We ran r2SCAN on CaIrCoSi2 [F222] (I-4m2 order) and found that its density of states within about 0.4 eV of the Fermi energy is 0.349 states/eV per atom.